DFT results

| crystal | space group | theory | DOS at E<sub>F</sub> [per eV per atom] |
|---|---|---|---|
| hexagonal CFeTi | P-62m | DFT (r2SCAN) | 0.44 |
| orthorhombic BC<sub>2</sub>V<sub>4</sub> | Cmcm | DFT (r2SCAN) | 0.45 |